Si DB backed by three O atoms near the Si0.75Ge0.25(110)/SiO2 interface, Si0.75Ge0.25 strained to Si, 4.3 Å into the amorphous SiO2 from interface 2, total charge 0, reaction: Si-H + H2O → Si-OH + H2 by r2SCAN + transition-state theory with a kT/h prefactor (remark: one path at one site in one model; may include a change elsewhere in the stack; not checked against measurements) => log₁₀ of the forward reaction rate (s⁻¹) including zero-point energy at 125 °C 3.9, log₁₀ of the forward reaction rate (s⁻¹) including zero-point energy at 400 °C 7.8, common logarithm of the zero-point-corrected back-reaction rate in s⁻¹ at 125 °C -14.3, common logarithm of the zero-point-corrected back-reaction rate in s⁻¹ at 400 °C -3.0
near-interface Si dangling bond (back bonds: 2 Si, 1 O) in HfSiO4 on Si(001), 0.6 Å into the Si from interface 2, the lower (001) face of Si against HfSiO4, total charge 0, reaction: Si-F + H2O → Si-OH + HF by HISS + transition-state theory with a kT/h prefactor (remark: one path at one site in one model; not checked against measurements) => log₁₀ of the forward reaction rate (s⁻¹) including zero-point energy at 125 °C -12.4, log₁₀ of the forward reaction rate (s⁻¹) including zero-point energy at 400 °C -1.8, common logarithm of the zero-point-corrected back-reaction rate in s⁻¹ at 125 °C -0.1, common logarithm of the zero-point-corrected back-reaction rate in s⁻¹ at 400 °C 5.4
N vacancy near the Si3N4/Al0.25Ga0.75N interface, polar faces of Al0.25Ga0.75N, 1.8 Å into the amorphous Si3N4 from interface 2, the N face, (000-1), of Al0.25Ga0.75N against Si3N4, total charge +2, reaction: H in the N vacancy → the vacancy + H on a nearby anion by HISS + transition-state theory with a kT/h prefactor (remark: one path at one site in one model; not checked against measurements) => log₁₀ of the forward reaction rate (s⁻¹) including zero-point energy at 125 °C -27.9, log₁₀ of the forward reaction rate (s⁻¹) including zero-point energy at 400 °C -11.0, common logarithm of the zero-point-corrected back-reaction rate in s⁻¹ at 125 °C -3.1, common logarithm of the zero-point-corrected back-reaction rate in s⁻¹ at 400 °C 3.7
SiO2 on strained Si0.5Ge0.5(001), lattice-matched in-plane to Si, Si dangling bond (backed by two Si and one Ge, a centre of the Pb family) near the interface, 0.9 Å into the Si0.5Ge0.5 from interface 1, total charge 0, reaction: Si-F + H2O → Si-OH + HF by HSE06 + transition-state theory with a kT/h prefactor (remark: one path at one site in one model; the reactants have a lower arrangement; not checked against measurements) => log₁₀ of the forward reaction rate (s⁻¹) including zero-point energy at 125 °C 3.3, log₁₀ of the forward reaction rate (s⁻¹) including zero-point energy at 400 °C 7.5